Formula & Case & Theory & Remark & Result \\
\hline
bare Cu(111) slab & reaction AlH3(NMe3) → AlH3* + NMe3* (AlH3(NMe3) = trihydrido(trimethylamine)aluminium) at a full inhibitor layer of butanethiol (bound by BuSH → C4H9S* + ½ H2; 6.1 per nm²), 10 Pa gas pressure, 1.48 nm² cell & transition-state theory on r²SCAN+rVV10 & not checked against measurements; a by-product's leaving isn't counted; a higher saddle may lie on the way; an unconfirmed saddle; includes a rearrangement of the surface; other bonds change too; the inhibitors move aside, over an unknown barrier; with estimated vibrations & log10 of the site-normalized net reaction rate in s⁻¹ at 150 °C, with competing channels neglected -23.5; log10 of the site-normalized net reaction rate in s⁻¹ at 250 °C, with competing channels neglected -19.0; log10 of the site-normalized net reaction rate in s⁻¹ at 350 °C, with competing channels neglected -15.9 \\
amorphous HfO2 with 6.7 OH per nm² & reaction OH* + toluidine → C7H8N* + H2O (toluidine = p-toluidine), 1.19 nm² cell, gas at 10 Pa & transition-state theory on HSE06-D3(BJ)//r²SCAN+rVV10 & r2SCAN+rVV10 missed its lab check on sticking probabilities; one patch of a glass that a learned potential made & log10 of the site-normalized net reaction rate in s⁻¹ at 150 °C, with competing channels neglected -5.1; log10 of the site-normalized net reaction rate in s⁻¹ at 250 °C, with competing channels neglected -1.0; log10 of the site-normalized net reaction rate in s⁻¹ at 350 °C, with competing channels neglected 0.2; log10 of the site-normalized net reaction rate in s⁻¹ at 450 °C, with competing channels neglected 0.5 \\
α-cristobalite SiO2(101) with a surface NH2 density of 4.9 nm⁻² & reaction N-H* + MoOCl4 → N-MoCl4(OH)*, 10 Pa gas pressure, 1.63 nm² cell & transition-state theory on rev-vdW-DF2//r²SCAN+rVV10 & this method missed its lab check on sticking probabilities; includes a surface proton's move; other bonds change too; the product can fall back, so it assumes a further step that takes 1 s; the saddle may be that of another motion; the slab has a lower form; the surface is metastable, as it has a lower form; with estimated vibrations & log10 of the site-normalized net reaction rate in s⁻¹ at 150 °C, with competing channels neglected -17.2; log10 of the site-normalized net reaction rate in s⁻¹ at 250 °C, with competing channels neglected -16.7; log10 of the site-normalized net reaction rate in s⁻¹ at 350 °C, with competing channels neglected -16.4; log10 of the site-normalized net reaction rate in s⁻¹ at 450 °C, with competing channels neglected -16.1 \\
clean (100)-oriented TiN surface & reaction [C2H5S]* + Ru(tmm)(CO)3 → [C2H5S]Ru(tmm)(CO)2* + CO (Ru(tmm)(CO)3 = tricarbonyl(trimethylenemethane)ruthenium) at a full inhibitor layer of diethyl disulfide (bound by Et2S2 → 2 C2H5S*; 2.8 per nm²), 10 Pa gas pressure, 1.78 nm² cell & transition-state theory on r²SCAN+rVV10 & not checked against measurements; a higher saddle may lie on the way; from a constrained structure, not a true saddle; its electronic state is in doubt; other bonds change too; with estimated vibrations & log10 of the site-normalized net reaction rate in s⁻¹ at 150 °C, with competing channels neglected -26.4; log10 of the site-normalized net reaction rate in s⁻¹ at 250 °C, with competing channels neglected -21.8; log10 of the site-normalized net reaction rate in s⁻¹ at 350 °C, with competing channels neglected -18.6 \\
bare Ru(0001) & reaction CoCp2 → C10H9Co* + H* (by C-H scission; CoCp2 = bis(cyclopentadienyl)cobalt) at a full inhibitor layer of acetylacetone (enol) (bound by Hacac → C5H7O2* + ½ H2; 2.5 per nm²), 1.57 nm² cell, gas at 10 Pa & transition-state theory on r²SCAN+rVV10 & not checked against measurements; an unconfirmed saddle; assumes that the H is carried off; the inhibitors move aside, over an unknown barrier; with estimated vibrations & log10 of the site-normalized net reaction rate in s⁻¹ at 150 °C, with competing channels neglected 0.5; log10 of the site-normalized net reaction rate in s⁻¹ at 250 °C, with competing channels neglected 0.2; log10 of the site-normalized net reaction rate in s⁻¹ at 350 °C, with competing channels neglected 0.1 \\
bare W(110) slab & reaction [C6H5N]H* + Hf(NMe2)4 → [C6H5N]Hf(NMe2)3* + HNMe2 (Hf(NMe2)4 = tetrakis(dimethylamido)hafnium) at a full inhibitor layer of aniline (bound by aniline → C6H6N* + ½ H2; 2.7 per nm²), 10 Pa gas pressure, 1.48 nm² cell & transition-state theory on r²SCAN+rVV10 & not checked against measurements; with estimated vibrations & log10 of the site-normalized net reaction rate in s⁻¹ at 150 °C, with competing channels neglected -5.2; log10 of the site-normalized net reaction rate in s⁻¹ at 250 °C, with competing channels neglected -5.5; log10 of the site-normalized net reaction rate in s⁻¹ at 350 °C, with competing channels neglected -5.7 \\